Computed values

r2SCAN on r2SCAN+rVV10 geometries predicts that a surface Ru atom (bonded to 9 Ru, and to 2 C of the adsorbate; level with the adsorbate-free surface's top heavy atom; one of 2 alike) beside intact adsorbed MgCp2 on pristine ruthenium (0001) substrate (adsorbed at an areal density of 0.99/nm²) (remark: partly dissociated, with a bond stretched by over 18%) has a Bader effective charge of ruthenium in the ground state of 0.09 e and a Bader atomic charge q(Ru) in the core-hole final state, hole charge counted of -0.20 e.